First-principles data

| Compound | Symmetry | Case | Method | Remark | Result |
|---|---|---|---|---|---|
| MgSe2 | Pnnm | (001) surface, ending in MgSe2 over MgSe2, from the bulk band edges | DFT-r2SCAN | - | electron affinity 4.0 eV |
| orthorhombic diantimony trioxide | Pccn | magnesium-for-antimony substitution (MgSb) | r²SCAN with HSE06 band edges | further charges may be stable | unpaired electrons (charge 0) 1; unpaired electrons (charge -1) 0.00 |
| zinc-blende gallium mononitride | - | silicon-for-gallium substitution (SiGa), in the growth regime where the defect forms most readily | r²SCAN with HSE06 band edges | - | formation energy with Fermi level at valence band top (charge +1) -2.04 eV; formation energy with Fermi level at valence band top (charge 0) 0.93 eV |
| Mn$_{2}$SnS$_{4}$ | Cmmm | (010) surface, terminated by SnS$_{2}$ over Mn$_{2}$S$_{2}$, from the bulk band edges | DFT-r2SCAN | - | ionization energy 5.5 eV |
| Sr$_{3}$AlSb$_{3}$ | Cmce | native aluminum interstitial (Al$_{\mathrm{i}}$) | r²SCAN+rVV10 with HSE06 band edges | - | transition level above valence band (+3/+2) 0.33 eV; transition level below conduction band (+3/+2) 0.70 eV; transition level above valence band (+2/+1) 0.45 eV; transition level below conduction band (+2/+1) 0.58 eV; transition level above valence band (+1/0) 1.00 eV; transition level below conduction band (+1/0) 0.02 eV |
| ZnGe$_{0.25}$Si$_{0.75}$P$_{2}$ | I$\bar{4}$2d | random solid solution | DFT-r2SCAN | - | formation energy -0.4 eV/atom |
| Mo(S$_{0.628}$O$_{0.372}$)$_{2}$ | R3m | random solid solution | r²SCAN+rVV10 | - | formation energy -1.3 eV/atom |
| C8H13CdCl2N5O4 | P-1 | H vacancy, site 2i at 0.02 0.88 0.15, in equilibrium with the phases into which the crystal would decompose | r²SCAN+rVV10 with HSE06 band edges | - | formation energy with Fermi level at valence band top (charge +1) 0.17 eV; formation energy with Fermi level at valence band top (charge 0) 2.37 eV; formation energy with Fermi level at valence band top (charge -1) 4.27 eV |